First-principles data

Hf2Te2Se5S3 (#1) | r2SCAN+D3(BJ) | average distance from S to its 3 nearest neighbors: 2.608 Å
IrPtNiAl3 (#99) | r²SCAN | ΔEf: -0.91 eV per atom
LaY2Cd (#123) | PET-MAD-S 1.6 (machine-learned potential) | bulk modulus: 42 GPa
Li2LaGaO4 (#121) | GGA-PBEsol | ΔEf: -2.47 eV per atom
La2PtZnN (P4/mmm) | PET-OMat-S (machine-learned potential) | softest optical mode frequency at q = 0 (negative if unstable): -29.76 cm-1
Zn2TeSe (#8) | MACE-MPA-0 (machine-learned potential) | νH: 0.304 | speed of sound (longitudinal, polycrystalline): 2.695 km s⁻¹ | isotropic aggregate VS: 1.430 km s⁻¹ | θD from elastic constants: 151.5 K
Sr2LaAl9 (#166), using the Ca2LaAl9 cell parameters | r²SCAN | phonon-limited basal-plane resistivity at 300 K: 28.40 uOhm cm | phonon-limited resistivity along the c axis at 300 K: 37.60 uOhm cm | EPC constant λ: 0.424 | mean free path of electrons at 300 K: 7.351 nm
Y2PtPd (#225) | PET-MAD-S 1.6 (machine-learned potential) | mean atomic volume: 21.3 Å³ per atom
Ag2ZnPbSe4 (#82), using the Ag2ZnPbS4 cell parameters | r²SCAN (remark: without LO-TO splitting) | ω_max(Γ): 259 cm-1
Sn2Si2CGe3 (#38), under 8 GPa pressure | r²SCAN | mean atomic volume: 19.7 Å³ per atom
Cs2NaAlBr6 (#225) | r2SCAN+D3(BJ)-ATM | softest optical mode frequency at q = 0 (negative if unstable): 30.58 cm-1 | average high-frequency dielectric constant: 3.083 | zero-frequency electronic refractive index (directional average): 1.756 | extraordinary minus ordinary refractive index: 0.000
Sc2YN3 (#71) | PET-OMAD-S (machine-learned potential) | ΔEf: -1.97 eV per atom